Computed values

According to rev-vdW-DF2, SiH2Cl2 on IrSi(011) (axes b < a < c), Si termination, precovered with 10.2 F per nm² (A = 1.57 nm²) (remark: the surface itself rearranges; the layer rearranges into a lower form than its reference; an adsorbed state may be short-lived; it may split as it lands; the layer has a lower arrangement that the search missed; the search may have missed a lower arrangement of the layer; may include a further rebuilding of the surface) has a shortest bond from adsorbate H to surface Ir of 1.98 Å, a Cl-Si bond length within the adsorbate of 2.03 Å and a longest Si-H bond length within the adsorbate of 1.59 Å.